Formula & Symmetry & Case & Theory & Remark & Result \\
\hline
Fe3PtPdNi7 & Fmmm & - & GGA-PBEsol & - & mean atomic volume 11.5 Å³/atom \\
Pt7Co & I4/mmm, No. 139 & - & GGA-PBEsol & - & theoretical density 20.33 g/cc; mean nearest-neighbour distance 2.702 Å; lattice constant a 3.869 Å; c lattice constant 15.54 Å; ⟨d⟩ from the Pt site to its 12 NNs 2.745 Å \\
Sc5Bi4Se & Immm & - & r²SCAN & - & formation energy per atom -1.03 eV per atom \\
Cd4SSe2Te & P-4m2, No. 115 & - & HSE06 & - & theoretical min. direct gap 1.464 eV \\
Cr3WNb4N4 & Amm2, No. 38 & - & WC & - & electronic DOS in a window of about ±0.4 eV centered on the Fermi energy 0.376 states/eV per atom \\
YMg2SbO6 & R3, No. 146 & constrained to the Mg2YBiO6 lattice & r²SCAN & - & average electron effective mass 0.44 m₀ \\
Al5P2AsSb2 & I-4m2, No. 119 & - & PET-OMAD-S+D3(BJ) (machine-learned potential) & without LO-TO splitting & highest Γ-point phonon frequency 424 1/cm \\
15R-zinc sulfide & R3m, No. 160 & - & LAK & doubtful: it includes the strain energy of another functional's geometry & total-energy difference E − E_P3m1 0.94 meV/atom \\
BiTlNaCs & R3m, No. 160 & - & HSE06 & - & theoretical band gap 0.58 eV \\
TiCrSiC3 & P3m1, No. 156 & - & WC & - & net spin moment 0.31 μ_B/atom \\
TaCa2ScO6 & P4/mmm, No. 123 & - & GGA-PBEsol & - & formation energy per atom -3.11 eV per atom \\
CoFeMn2C4 & I-4, No. 82 & - & PBEsol+DMFT & - & largest lasting magnetic moment of any d shell in the paramagnetic regime 0.632 μ_B; maximum equal-time d-shell moment 1.943 μ_B; quasiparticle mass enhancement factor m*/mb 1.793 \\